| crystal | symmetry | system | functional | remark | hole mass (harmonic mean over directions) [m_e] |
|---|---|---|---|---|---|
| orthorhombic CS₂ | Cmce, orthorhombic | external pressure of 0.5 GPa | r2SCAN+D3(BJ) | doubtful | 1.088 |